First-principles data

Formula	Symmetry	Theory	V/N [Å3/atom]
TiVN2	P4/mmm	r²SCAN	9.3
TlYCl6	R-3, no. 148	r2SCAN+rVV10	26.3